1. cubic NbMo [Fd-3m], (001) face, t_film = 12.8 Å: GGA-PBEsol DOS near EF (about ±0.2 eV) 1.001 states/eV per atom
2. Ti2Si [I4/mcm], (100) surface, 12.2 Å film: r2SCAN meta-GGA DOS near EF (about ±0.2 eV) 0.729 states/eV per atom
3. orthorhombic La5CoAu2 [Pbam], (010) face, t_film = 18.6 Å: r2SCAN meta-GGA DOS near EF (about ±0.2 eV) 0.969 states/eV per atom
4. tetragonal V3Au2 [I4/mmm], (110) face, t_film = 4.3 Å: HISS DOS near EF (about ±0.2 eV) 0.560 states/eV per atom
5. hexagonal MgIn2As2 [P63/mmc], (0001) face, t_film = 8.6 Å: r2SCAN meta-GGA DOS near EF (about ±0.2 eV) 0.710 states/eV per atom
6. orthorhombic CaSn4Se6 [Cmm2], (010) face, t_film = 8.8 Å: HSE06 hybrid DFT (remark: doubtful) DOS near EF (about ±0.2 eV) 0.330 states/eV per atom
7. Ru3Ir2Co [P-3m1]: DFT-LDA DOS near EF (about ±0.2 eV) 1.115 states/eV per atom, spin polarization around the Fermi energy -5.39 %, maximum spin magnetic moment on a single atom 1.129 μB
8. trigonal Nb2W3Mo4 [P-3m1]: HSE06 hybrid DFT DOS near EF (about ±0.2 eV) 0.317 states/eV per atom
9. BaPdAg2 [R-3m], (11-20) surface, 9.3 Å film: DFT-LDA DOS near EF (about ±0.2 eV) 0.493 states/eV per atom
10. CuO2Br, (11-20) surface slab, ~9 Å thick, indexed on the ordered crystal's axes, outermost Cu replaced by Ag: HSE06 hybrid DFT DOS near EF (about ±0.2 eV) 0.384 states/eV per atom
11. monoclinic Sc6PAs5 [C2/m], (010) face, t_film = 17.1 Å: r2SCAN meta-GGA DOS near EF (about ±0.2 eV) 0.167 states/eV per atom
12. cubic Rb2LaOsO6 [Fm-3m], (110) face, t_film = 12.1 Å: SCAN+rVV10 DOS near EF (about ±0.2 eV) 0.503 states/eV per atom
13. tetragonal LaRhPdGa2 [P4/nmm], (100) face, t_film = 8.7 Å: vdW-DF3-opt2 DOS near EF (about ±0.2 eV) 0.765 states/eV per atom
14. monoclinic Zr2Pt2Ga [C2/c]: HSE06 hybrid DFT DOS near EF (about ±0.2 eV) 0.639 states/eV per atom
15. orthorhombic La6Ag5Al [Cmmm], (100) face, t_film = 7.9 Å: BLYP DOS near EF (about ±0.2 eV) 1.232 states/eV per atom
16. monoclinic Hf2PtAu [P21/m]: GGA-PBEsol DOS near EF (about ±0.2 eV) 0.563 states/eV per atom, isotropic shear modulus μ (Hill approximation) 49.81 GPa, Young's modulus (Voigt–Reuss–Hill average) 136.3 GPa, Poisson's ratio (Hill) 0.368, longitudinal acoustic velocity (polycrystalline average) 3.812 km/s, transverse sound velocity vt of the polycrystalline aggregate 1.740 km/s
17. tetragonal CaMgY2 [P4/mmm], (110) face, t_film = 7.9 Å: HSE06 hybrid DFT DOS near EF (about ±0.2 eV) 0.893 states/eV per atom
18. monoclinic Ti2Te3 [C2/m]: r2SCAN meta-GGA DOS near EF (about ±0.2 eV) 0.716 states/eV per atom
19. tetragonal TiTa2Ru5Al2 [P4/mmm], (101) face, t_film = 12.1 Å: GGA-PBEsol DOS near EF (about ±0.2 eV) 0.558 states/eV per atom
20. orthorhombic Ti5Ge [Cmmm], (100) face, t_film = 5.8 Å: GGA-PBEsol DOS near EF (about ±0.2 eV) 1.294 states/eV per atom
21. tetragonal Sc2RuPd [P4/mmm], (110) face, t_film = 9.1 Å: r2SCAN meta-GGA DOS near EF (about ±0.2 eV) 0.621 states/eV per atom
22. tetragonal Sc5PtIn4 [P4/mmm], (101) face, t_film = 9.6 Å: HSE06 hybrid DFT DOS near EF (about ±0.2 eV) 0.523 states/eV per atom
23. rhombohedral BaIr [R-3m], (11-20) face, t_film = 6.5 Å: HSE06 hybrid DFT DOS near EF (about ±0.2 eV) 0.379 states/eV per atom, spin polarization around the Fermi energy 46.32 %, maximum spin magnetic moment on a single atom 0.312 μB
24. cubic iron [Fm-3m], (111) face, t_film = 11.8 Å: DFT-LDA DOS near EF (about ±0.2 eV) 1.951 states/eV per atom, maximum spin magnetic moment on a single atom 0.000 μB
25. trigonal Ru2Co [P-3m1]: MS-B86bl DOS near EF (about ±0.2 eV) 1.251 states/eV per atom, average electron speed at the Fermi level 4.112 10⁵ m/s, spin polarization around the Fermi energy -18.10 %, maximum spin magnetic moment on a single atom 1.691 μB
26. tetragonal TiTaNbRu3 [P4mm], (110) face, t_film = 6.5 Å: r2SCAN meta-GGA (remark: doubtful) DOS near EF (about ±0.2 eV) 0.771 states/eV per atom
27. monoclinic Sc3Au2Ga4 [C2/m], (001) face, t_film = 7.3 Å: GGA-PBEsol DOS near EF (about ±0.2 eV) 0.583 states/eV per atom
28. Ag2Cu7 [I4/mmm]: vdW-DF3-opt1 DOS near EF (about ±0.2 eV) 0.299 states/eV per atom
29. trigonal Ru3Ir2Ni [P3m1], (11-20) face, t_film = 6.7 Å: GGA-PBEsol DOS near EF (about ±0.2 eV) 1.504 states/eV per atom
30. tetragonal CaV2Ga4 [I4/mmm], (101) face, t_film = 12.1 Å: GGA-PBEsol DOS near EF (about ±0.2 eV) 0.666 states/eV per atom
31. orthorhombic TaNiB [Cmcm]: r2SCAN+rVV10 DOS near EF (about ±0.2 eV) 0.317 states/eV per atom
32. orthorhombic KAu3Sn3 [Pmmn], (100) face, t_film = 9.3 Å: vdW-DF-C09 (remark: doubtful: the k-mesh, or the interpolation on it, may be too coarse) DOS near EF (about ±0.2 eV) 0.306 states/eV per atom